DFT results

Within r2SCAN with semicore states, an O atom (bonded to 2 Ga and 2 Zn at 1.87 to 2.06 Å) in amorphous InGaZnO4 (defect-free, quenched sample 8) (remark: such values missed their lab check; a learned potential made the glass; the sign means little, as η is near 1) is found to have a C_Q (e²qQ/h) of ¹⁷O of -2.61 MHz.
A surface N atom (bonded to H and Si, and to Mo of the adsorbate; donating an H bond to N; 0.1 Å below the adsorbate-free surface's top heavy atom) beside the adsorbed product of the step N-H* + MoO2Cl2 → N-MoO2Cl* + HCl on Si(100)-(2×1), with one NH2 and one H on each dimer, and every NH2 on the same side of the row (coverage 0.85 per nm²) was studied in PBEsol ΔSCF on r2SCAN+rVV10 geometries (remark: its lab check passed, but had no case like this; the product may have lower forms), where its N 1s XPS binding energy referred to the vacuum level of the surface before adsorption and calibrated to a single measured peak equals 402.32 eV.